Computed values

W3S4Se2 in Cm was studied in rev-vdW-DF2, where its volume equals 18.9 Å³/atom.